DFT results

r2SCAN+rVV10 predicts that Bi_3/m-HfO2(-111) (clean surface) (most stable of the structures adsorbed flat) has a shortest Bi-Bi distance in the cluster of 2.92 Å, a closest contact with a surface O atom of 2.21 Å, a Σq_Bader over the cluster atoms of 0.16 e, a cluster net spin magnetic moment from Hirshfeld analysis of 0.6 μB and a cluster–substrate binding energy excluding the relaxation of the detached cluster (positive = bound) of 1.97 eV. r2SCAN + Landauer transport gives the asymmetric 46.4° grain boundary (12 -11 5)/(16 -3 -5) (Σ29) in CsCl-type RuAl (remark: this method missed its lab check on pure metals' clean boundaries) an area-specific resistance of 1.26 fΩ m², an electron reflection coefficient R (mean), (12 -11 5) side incidence of 63.6 %, an electron reflection coefficient R (mean), (16 -3 -5) side incidence of 62.0 % and a ballistic Landauer conductance per unit area of 0.4999 ×10¹⁵ S/m².